Computed values

DFT (PBEsol) gives V(Nb) (q = 0) in CaTiNbIr₂ (I4̄m2, no. 119) (25-atom simulation cell) a density of states within about 0.4 eV of the Fermi level of 0.706 states/eV per atom.